Calculated properties

[optB88-vdW] MgMnTeO6 in P312, neutral Te interstitial, 27-atom cell, from the pure elements (remark: not the ground state; doubtful: it includes the strain energy of another functional's geometry): formation energy = 3.90 eV
[r2SCAN meta-GGA] rhombohedral Co-Pd-Ni compound Co3PdNi3 in R3, neutral Pd-on-Co antisite defect, relative to the pure elements, supercell of 28 atoms: formation energy = 0.10 eV
[revTPSS] Y2Pt2In3 in C2/m, neutral In-on-Pt antisite, 28-atom cell, from the pure elements (remark: doubtful: it includes the strain energy of another functional's geometry): formation energy = 1.58 eV
[r2SCAN meta-GGA] GaAl3P3As in Amm2, neutral P-on-Ga antisite, 32-atom cell, from the pure elements: formation energy = 2.89 eV
[r2SCAN meta-GGA] orthorhombic Al4As3Sb in I2_12_12_1, neutral Al-site vacancy (next to 2 As and 2 Sb), relative to the pure elements, supercell of 32 atoms: formation energy = 3.36 eV
[PET-MAD-S 1.6 (machine-learned potential)] orthorhombic Nb-Rh-Au compound Nb2RhAu2 in Immm, neutral Nb-on-Au antisite defect, relative to the pure elements, supercell of 35 atoms: formation energy = 0.52 eV
[DFT (PBEsol)] monoclinic Ga2AlNP2 in Cm, neutral Al-on-P antisite defect (site 2 of 4), relative to the pure elements, supercell of 36 atoms: formation energy = 1.83 eV
[OFR2] monoclinic C2BiO3 in C2/m, neutral C-site vacancy, relative to the pure elements, supercell of 36 atoms (remark: doubtful: it includes the strain energy of another functional's geometry): formation energy = 0.60 eV
[rev-vdW-DF2] tetragonal hafnium zirconate in I4_1/a, neutral interstitial H, relative to the pure elements, supercell of 24 atoms (remark: doubtful: it includes the strain energy of another functional's geometry): formation energy = 3.20 eV
[r2SCAN+rVV10] triclinic magnesium lead selenide MgPb7Se8 in P-1, neutral interstitial Cu, relative to the pure elements, supercell of 32 atoms (remark: doubtful: it includes the strain energy of another functional's geometry): formation energy = 1.53 eV
[r2SCAN+D3(BJ)+SOC] tetragonal barium gold tin germanide Ba2Au3Sn4Ge in P-4m2, neutral Ba-site vacancy, relative to the pure elements, supercell of 30 atoms (remark: doubtful: it includes the strain energy of another functional's geometry): formation energy = 4.03 eV
[r2SCAN+D3(BJ)-ATM] cubic cesium hexachloroselenate(IV) in Fm-3m, neutral Se-site vacancy, relative to the pure elements, supercell of 36 atoms (remark: doubtful: it includes the strain energy of another functional's geometry): formation energy = 4.72 eV
[rVV10] Hf2VS3Se3 in P1, neutral Hf vacancy (next to 3 S and 3 Se), 36-atom cell, from the pure elements: formation energy = 5.40 eV
[DFT (PBEsol)] rhombohedral magnesium zinc gallium oxide MgZnGa4O8 in R3m, neutral Zn-on-Mg antisite defect, relative to the pure elements, supercell of 56 atoms: formation energy = 2.92 eV
[r2SCAN+SOC] monoclinic Cd2SeTe in Cm, neutral Cd self-interstitial, relative to the pure elements, supercell of 32 atoms (remark: doubtful: it includes the strain energy of another functional's geometry): formation energy = 1.90 eV
[HSE06 hybrid DFT] trigonal iridium palladium telluride IrPd2Te6 in P-31m, neutral Te-site vacancy, relative to the pure elements, supercell of 27 atoms (remark: doubtful: it includes the strain energy of another functional's geometry): formation energy = 1.87 eV